Simulation summary

Q: What does r²SCAN give for orthorhombic CaAg2WS4 (Imma, orthorhombic)?
A: The volume is 22 Å3/atom.

Task: estimate the r2SCAN+DMFT at 600 K, paramagnetic result for β-copper(II) orthovanadate.
Answer: largest instantaneous local magnetic moment along one axis from DMFT 0.93 μ_B and maximum persistent local moment μ_loc (one Cartesian component, paramagnetic DMFT) 0.82 μ_B

Task: estimate the r2SCAN+rVV10 result for orthorhombic SiTeO5 (P2_12_12_1, orthorhombic).
Answer: calculated band-gap energy 3.1 eV

Q: What does r2SCAN+rVV10 give for a (110)-oriented surface of cubic MgPo (magnesium polonide) (F-43m, cubic)?
A: The ionization potential is 5.7 eV.